DFT results

LDA gives ZnSiN₂(112̄0) (space group P3m1, no. 156) (4.6 Å thick film) (remark: doubtful: it includes the strain energy of another functional's geometry) a γ_surf of 1.82 J m-2. SevenNet-l3i5 (machine-learned potential) predicts that orthorhombic PtSi(001) (space group Pnma, no. 62) (11.9 Å thick film) has a γ_surf of 1.29 J m-2. PET-MAD-S 1.6+D3(BJ) (machine-learned potential) predicts that CdZnO₂(112̄0) (space group P3m1, no. 156) (3.4 Å thick film) has a γ_surf of 0.93 J m-2. PBEsol gives Al₆As₃SbP₂(010) (space group Cm, no. 8) (6.0 Å thick film) a γ_surf of 0.93 J m-2. r2SCAN gives NiAs-type NiBi(112̄0) (4.1 Å thick film) a γ_surf of 0.56 J m-2. RPBE predicts that the (110) surface of MoFeCuMg (space group P4mm) (3.7 Å film) (remark: doubtful: it includes the strain energy of another functional's geometry) has a γ_surf of 1.42 J m-2. PET-OMAD-S (machine-learned potential) predicts that LiGe(110) (space group I4₁/a, no. 88) (7.0 Å thick film) has a γ_surf of 0.49 J m-2. MACE-MPA-0 (machine-learned potential) gives the (110) surface of HfTiC2 (space group P4/mmm) (11.2 Å film) a γ_surf of 2.00 J m-2. LDA predicts that BaAlSi(112̄0) (space group P6̄m2, no. 187) (10.7 Å thick film) (remark: doubtful: it includes the strain energy of another functional's geometry) has a γ_surf of 1.02 J m-2. In the lab, SiC (phase not stated) shows a mean surface energy of 2.8 J/m² (ceramic). MEAM (force field) predicts that SiC(112̄0) (space group P6̄m2, no. 187) (6.2 Å thick film) has a γ_surf of 3.32 J m-2. MACE-MPA-0 (machine-learned potential) predicts that Lu₂Si₃N₄O₃(100) (space group P4̄2₁m, no. 113) (11.4 Å thick film) has a γ_surf of 2.13 J m-2. r2SCAN predicts that wurtzite AlP(101̄0) (16.7 Å thick film) has a γ_surf of 0.93 J m-2. PBEsol gives MgCdSTe(112̄0) (space group P3m1, no. 156) (6.5 Å thick film) a γ_surf of 0.32 J m-2. PET-MAD-S 1.6 (machine-learned potential) predicts that orthorhombic CsPbBr₃(010) (6.8 Å thick film) has a γ_surf of 0.21 J m-2. PBEsol gives rhombohedral NaNbO₃(112̄0) (space group R3c, no. 161) (8.2 Å thick film) a γ_surf of 1.05 J m-2. PBE predicts that the (100) surface of CoB (space group Pnma) (5.2 Å film) has a γ_surf of 2.98 J m-2. PBE gives LiGa₃(111) (space group Pm3̄m, no. 221) (9.3 Å thick film) a γ_surf of 0.49 J m-2. PBE predicts that WNbO₄(010) (space group Cmmm, no. 65) (7.0 Å thick film) (remark: doubtful: it includes the strain energy of another functional's geometry) has a γ_surf of 0.94 J m-2. PBEsol gives Mg₃STe₂(112̄0) (space group P3̄m1, no. 164) (10.0 Å thick film) a γ_surf of 0.60 J m-2. PBE gives the (100) surface of ZrHfO4 (space group I-4m2) (4.0 Å film) a γ_surf of 0.80 J m-2. PBEsol predicts that TiVCo₂Si₂(010) (space group P2₁/m, no. 11) (5.5 Å thick film) (remark: doubtful: it includes the strain energy of another functional's geometry) has a γ_surf of 3.05 J m-2. MACE-MPA-0 (machine-learned potential) gives the (100) surface of TiWO5 (space group Pmn21) (9.5 Å film) a γ_surf of 0.61 J m-2. Measurements on ZrO2 (tetragonal, P42/nmc) find a mean surface energy of 0.9 J/m² (powder, nanostructure, surface enthalpy, nanocrystalline, area from XRD crystallite size, oxide melt solution calorimetry). rigid-ion Morse (force field) predicts that tetragonal ZrO₂(100) (3.6 Å thick film) (remark: doubtful) has a γ_surf of 2.16 J m-2. PET-OMAD-S (machine-learned potential) predicts that InGa₃AlAs₅(010) (space group Cm, no. 8) (6.2 Å thick film) has a γ_surf of 0.65 J m-2. PBE predicts that CoCuAl₂(110) (space group P4/mmm, no. 123) (10.2 Å thick film) has a γ_surf of 1.54 J m-2. PBEsol gives RuFe₂Ni(110) (space group P4/mmm, no. 123) (6.3 Å thick film) (remark: doubtful: it includes the strain energy of another functional's geometry) a γ_surf of 2.72 J m-2. PBEsol+D3(BJ) gives BeCdZnSe₃(112̄0) (space group P3m1, no. 156) (5.9 Å thick film) (remark: doubtful: it includes the strain energy of another functional's geometry) a γ_surf of 0.60 J m-2. EAM (force field) gives MgAg(101̄0) (space group R3̄m, no. 166) (6.0 Å thick film) a γ_surf of 0.70 J m-2. PBEsol gives the (001) surface plane of oldhamite (CaS) (5.6 Å thick film) a γ_surf of 0.48 J m-2. PET-OMAD-S (machine-learned potential) gives the (001) surface of PtSn4 (space group Ccce) (12.8 Å film) a γ_surf of 0.77 J m-2. PBE predicts that the (010) surface of TiGeSi (space group Fdd2) (4.3 Å film) (remark: doubtful: it includes the strain energy of another functional's geometry) has a γ_surf of 1.53 J m-2. PBEsol gives the (100) surface of Y3Ru (space group Pnma) (3.6 Å film) a γ_surf of 1.18 J m-2.